DFT results

| Crystal | Space group | System | Functional | Remark | Highest optical phonon frequency at Γ [cm⁻¹] |
|---|---|---|---|---|---|
| ZrTiSe2Te2 | P3m1, trigonal | - | r2SCAN+D3(BJ) | without LO-TO splitting | 284 |
| VWTaRu | F-43m, cubic | - | PET-OMAD-S (machine-learned potential) | without LO-TO splitting | 228 |
| PbGe3Si | Imm2, orthorhombic | - | PET-OMAD-S (machine-learned potential) | without LO-TO splitting | 429 |
| Nb2Al | I4/mmm | - | r2SCAN meta-GGA | without LO-TO splitting | 306 |
| Hf2InN | R3m, rhombohedral | - | PET-OMAD-S (machine-learned potential) | without LO-TO splitting | 502 |
| Lu2CN2O2 | P63/mmc, hexagonal | on the lattice of Y2CN2O2 | GGA-PBEsol | without LO-TO splitting | 2167 |
| HfTi2AlB | P4/mmm, tetragonal | on the lattice of HfTi2InB | HSE06 hybrid DFT | without LO-TO splitting | 697 |
| B2 nickel monoaluminide | Pm-3m, cubic | +1.5% shear strain between [110] and [001] | CHGNet 0.3.0 (machine-learned potential) | without LO-TO splitting | 179 |